DFT results

Crystal, Space group, Case, Method, Remark, Result
AlN(0001) with 0.75 ML OH and 0.25 ML H2O on the top-layer Al atoms, -, "band of the O-H stretch of OH bonded to Al (2 modes per cell), cell area 1.0 nm²", r²SCAN+rVV10, not checked against measurements; the slab has an unscreened polarization field; noisy force constants, "infrared intensity (per cell, field normal to the surface) 17 km/mol"
"monoclinic ZrO2(-111), hydroxylated (4.5 bridging OH per nm²)", -, "reaction O-H* + MoCl5 → O-MoCl4* + HCl at a full inhibitor layer of acetic acid (bound by AcOH + OH* → C2H3O2* + H2O; 4.5 per nm²), less one molecule per cell,, 1.33 nm² supercell", rev-vdW-DF2//r²SCAN+rVV10, not checked against measurements, reaction energy (from the separated reactants to the adsorbed products) -1.10 eV; reaction energy (from the separated reactants to the separated products) -0.88 eV
W, Im-3m, "step along [1-10] on the (110) surface, unreconstructed, one layer high, from the vicinal (3 3 -2) surface with terraces 4.7 Å wide", PBEsol, the same calculation in r2SCAN+rVV10 missed its lab check, step formation energy per period 1031 meV; step formation energy per length 230.9 meV/Å
amorphous phase of In-Ga-Zn-O with 1:3:2 cation stoichiometry, -, "O atom (bonded to 3 Ga and 1 Zn; 2.79 Å from the defect) at an O vacancy holding two H (charge 0; as two H on metals; the missing O was bonded to 1 Ga and 3 Zn; nearest metals Ga at 1.8 Å, Zn at 2.0 Å, Zn at 2.2 Å, Zn at 2.2 Å and Ga at 3.0 Å)", r²SCAN, not checked against measurements; a learned potential made the glass; with the core hole its sign may differ, initial-state O 1s binding-energy shift (relative to its element's mean in the defect-free film) 0.88 eV; initial-state O 1s binding-energy shift (relative to the same atom without the defect) 0.04 eV
bare rutile SnO2(110), -, "reaction Sn(CH3COO)3* + CH3COOH(g) → Sn(CH3COO)4* + H* (on O) at a top Sn atom (originally bonded to 5 O), 1.29 nm² cell", RPBE//r²SCAN+rVV10, not checked against measurements; a state may be metastable; crowded by its periodic images; sensitive to the slab's thickness, reaction energy of the ligand's uptake 0.16 eV
ionizing collision of an electron with a free RuOCl3 molecule producing RuCl3 + O⁺ + 2e, -, -, ωB97M-V//ωB97X-D3(BJ), not checked against measurements, thermochemical threshold energy at 0 K 17.68 eV
gaseous WO2H, -, name: hydridodioxotungsten, PBE0-D3(BJ)//ωB97X-D3(BJ), not checked against measurements; a ground state's spin is unsure, adiabatic electron affinity 2.05 eV; anion vertical detachment energy 2.50 eV
shorted FeCAP made of (001)-oriented Pca21 HfO2 and W(110) electrodes, -, "6 cation planes thick, bcc W strained to fit the film, abrupt single-domain model, polarization counted from cubic fluorite, at the interface that the polarization points away from", r²SCAN+rVV10, not checked against measurements, distance from the film's outermost cations to the electrode's first plane 2.80 Å; buckling of the electrode's first plane 0.24 Å; Bader charge of the nearer half of the electrode 3.28 e/nm²; mean Bader charge of the film's outermost O -1.25 e; greatest height of the film's O beyond its outermost cations 1.48 Å
RuAl (ruthenium aluminide), Pm-3m, "isolated 3.01 nm thick (111) slab, atomic layers: 35, termination: Al on both faces", r²SCAN, -, density of states at the Fermi level 0.828 states/(eV atom)
ordered Sc0.125Al0.875N, Cm, "B on the N site, alloy with ordered site occupancy, 2a crystallographic site with 4 adjacent aluminum atoms, 1.94 Å away on average", HSE06, -, emission width at 300 K (electron capture at charge 0) 0.62 eV
SiHCl3 on pristine freestanding graphene, -, "non-dissociative adsorption, θ = 0.77 nm⁻²", r²SCAN+rVV10, -, deformation energy of the surface 0.00 eV; deformation energy of the adsorbate 0.00 eV; interaction energy of the deformed adsorbate and surface -0.37 eV; nonlocal dispersion term of the adsorption energy -0.25 eV; zero-point energy change on adsorption 0.01 eV; highest harmonic wavenumber of the adsorbate 2300 cm-1
gaseous Hf(NMe2)(OMe), -, name: (dimethylamido)(methoxo)hafnium, ωB97X-D3(BJ), -, Hirshfeld charge on the Hf atom 0.35 e; Hirshfeld charge on the dimethylamido ligand -0.15 e; Hirshfeld charge on the methoxo ligand -0.20 e
amorphous indium zinc oxide with an atomic In:Zn ratio of 1:3, -, "O atom (bonded to 4 Zn; 2.98 Å from the defect) at an O vacancy (charge +2; the missing O was bonded to 1 In and 4 Zn; nearest metals Zn at 2.0 Å, Zn at 2.0 Å, In at 2.3 Å, Zn at 2.8 Å and Zn at 2.9 Å)", LAK on r²SCAN geometries, such values missed their lab check; a learned potential made the glass, quadrupole coupling C_Q of ¹⁷O -2.50 MHz
layered hexagonal (held flat) GaN with Mg on 12.5% of the cation sites and Ti on 12.5% of the cation sites, -, "stress-free, one quasi-random Ga36Mg6Ti6N48 cell", r²SCAN+rVV10, -, mean Bader charge of Ga 1.70 e; mean Bader charge of Ti 2.06 e; mean Bader charge of Mg 1.71 e; mean Bader charge of N -1.74 e
Al3Lu, Pm-3m, antisite Lu on the Al sublattice, PBEsol + dilute-defect thermodynamics with r²SCAN vibrations, not checked against measurements, log10 of the equilibrium concentration per lattice site at 400 °C (stoichiometric crystal) -13.2; log10 of the equilibrium concentration per lattice site at 400 °C (0.2 at.% excess Al) -22.0; log10 of the equilibrium concentration per lattice site at 400 °C (0.2 at.% excess Lu) -2.7
4H-SiC, P63mc, "interstitial C next to interstitial N, 4H polytype, charge 0, spin 1/2, about C1 symmetry, nucleus: Si with 4 C at 1.85 to 1.91 Å, 2.44 Å from the atom with the most spin, mean of 2 alike", PBEsol on HSE06 geometries, this charge is never the stable one; the isotropic part lacks core polarization, isotropic ²⁹Si hyperfine coupling a -41.7 MHz; axial ²⁹Si hyperfine coupling b (A∥ = a + 2b) -3.14 MHz
hexagonal La2O3, P-3m1, interstitial Cl, DD-RSH-CAM, the guest may have taken a host atom's site; this charge state isn't settled, "distance from the Cl atom to its nearest neighbour, La (charge +3) 2.88 Å; distance from the Cl atom to its nearest neighbour, La (charge +1) 2.90 Å"
silicon-I, -, "Pd–H defect pair (Pd_Si–H_i), charge 0, spin 1/2, about C1 symmetry, nucleus: Si with 1 H at 1.70 Å, 3 Si at 2.32 to 2.37 Å and 1 Pd at 2.44 Å, 4.04 Å from the atom with the most spin", PBEsol on HSE06 geometries, -, net spin on the atom (in its Voronoi cell) 0.074 electrons
gas-phase reaction ScCl2(OtBu) → ScCl2 + OtBu, -, -, CCSD(T)//PBE0-D3(BJ), not checked against measurements, bond dissociation enthalpy at 298 K 517.9 kJ/mol
PdIn, Pm-3m, -, HSE06, not checked against measurements, ballistic conductance per area (across the (001) plane) 0.825 ×10¹⁵ S/m²; ballistic conductance per area (across the (110) plane) 0.811 ×10¹⁵ S/m²; ballistic conductance per area (across the (111) plane) 0.844 ×10¹⁵ S/m²; ballistic conductance per area (mean over all planes) 0.824 ×10¹⁵ S/m²
surface reaction MoO2Cl2(ads) + H(ads) → MoO2Cl(ads) + HCl(ads) on Mo(110) bearing 10.7 preadsorbed H per nm², -, surface cell area 1.12 nm², optB88-vdW//rev-vdW-DF2, "the same calculation in rev-vdW-DF2 missed its lab check on clean surfaces' barriers; only an estimate, as no saddle converged; the clean surface's value is doubtful", "energy of the transition state less that on the clean surface, both relative to the gas 0.78 eV"
gas-phase dissociative electron attachment e⁻ + AsMe2(NHMe) → AsMe2 + NHMe⁻, -, -, ωB97M-V//ωB97X-D3(BJ), not checked against measurements, thermochemical threshold energy at 0 K 2.26 eV
H3PO4 attack on a VO(OH)2-OVO(OH)2 cluster representing V2O5 with V–O bond rupture in aqueous medium, -, "3 additional explicit water molecules, 1 M etchant, alternative to the lowest pathway found, incoming group binds to the metal first", LC-ωPBE-D3(BJ)/SMD//B3LYP-D4, "this method missed its lab check; the metal has fewer neighbors than in many solids, so may react far more easily than its film; the metal may hold too few waters; ωB97M-V's barriers on metals are below measured ones; forms with a further bridge, which can be much lower, were left out", Gibbs energy barrier at 25 °C (largest rise from the reactants or any minimum reached first) 46.9 kJ/mol
3C-SiC (F-43m) containing 1.8×10²¹ cm⁻³ of substitutional P_C (3.7% of the C sublattice), -, "periodically doped with neutral impurities, r2SCAN cell parameters from before doping, excluding SOC", HSE06 on r²SCAN geometries, this method missed its lab check, calculated change in the band gap (undoped host with as many electrons in jellium) -0.076 eV; optical effective mass (undoped host with as many electrons in jellium) 0.363 m_e; unscreened plasma energy (undoped host with as many electrons in jellium) 2.61 eV